crystal & space group & case & functional & result \\
\hline
Ta5Nb & P-3m1 & +0.75% uniaxial strain along [0001] & SevenNet-l3i5 (machine-learned potential) & elastic strain energy 0.125 meV per atom; σ (uniaxial, tension positive) 0.293 GPa \\
InGaS$_{3}$ & P6$_{1}$ & -2% biaxial strain in the (0001) plane & r²SCAN & elastic strain energy 4.540 meV per atom; mean in-plane normal stress in the tension-positive convention -1.486 GPa \\